Calculated properties

GaTeSe2 [No. 1]; r²SCAN+rVV10; elastic tensor component C24 -3.8 GPa; elastic tensor component C25 -2.0 GPa; elastic tensor component C26 2.0 GPa; elastic tensor component C34 -2.8 GPa; elastic tensor component C35 -1.4 GPa; elastic tensor component C36 5.4 GPa
SrBiO(BO3) [P21/c]; r2SCAN meta-GGA; elastic tensor component C11 118 GPa; elastic tensor component C12 59.5 GPa; elastic tensor component C13 67.5 GPa; elastic tensor component C22 130 GPa; elastic tensor component C23 62.6 GPa; elastic tensor component C33 136 GPa